Simulation summary

Formula	Space group	System	experiment	Method	Remark	Result
GaAlSb2	R3m	-	-	PBEsol	-	unit cell dimension a 4.337 angstrom; lattice parameter c 21.24 angstrom; density ρ 4.898 g/cm^3; mean nearest-neighbor separation 2.652 angstrom; closest atom–atom distance 2.649 angstrom
HfTiS₂Se₂	P2/m, No. 10	point defect As_Se, with 12.5% arsenic	-	PBE+D3(BJ)	-	unit cell dimension a 5.797 angstrom; b-axis lattice constant 3.517 angstrom; lattice parameter c 6.140 angstrom; ⟨d⟩ from the doped site to its 3 NNs 2.608 angstrom; per-atom volume change ΔV/V0 -1.442 %
Ni4GeSi3	R3	-	-	PET-OMat-S (machine-learned potential)	-	formation energy from the elements -0.3 eV/atom
Ge₂N₂O(1 1 0) surface	Cmc2₁, No. 36	film thickness 14.8 Å	-	PBE0@PBE	-	ionization potential (IP) 7.9 eV
indium(II) telluride	-	free-standing 2D crystal	-	HSE03	-	electron affinity 3.9 eV
face-centered cubic elemental lithium(1 1 0) surface	-	film thickness 10.7 Å	-	PBE	doubtful: it includes the strain energy of another functional's geometry	surface energy 0.5 J m-2
Ge₃C(11-20) surface	R3m, No. 160	film thickness 5.5 Å	-	PBE	-	E_vac − EF 4.6 eV
Ge₄S₂SeTe	-	neutral point defect Ge_Se in a sheet, 32-site supercell, all Δμ = 0 relative to the elemental phases	-	r2SCAN+rVV10	doubtful: it includes the strain energy of another functional's geometry	formation energy 2.0 eV
Ag	C2/m	(100) surface, 10.3 Å film	Ag (Fm-3m): mean surface energy = 1.14 J/m² (crystal-vapor)	SCC-DFTB (tight binding)	-	surface energy 1.2 J m-2
ordered Ge₁.₅Sn₁.₅N₄	R-3m, No. 166	point defect Al_Sn, 1/6 substitution	-	mBJ	-	total spin magnetic moment of the cell 1 μ_B; largest atomic spin magnetic moment 0.147 μ_B
In₂Sn	-	thin film exposing the (001) face, approximately 7 Å in thickness, {110}-oriented with respect to the parent tetragonal axes	-	PBEsol	-	E_vac − EF 4.1 eV
Cd₂Zn₃S₃Te₂	R3m, No. 160	-	-	Stillinger-Weber (force field)	-	bulk modulus B0 80 GPa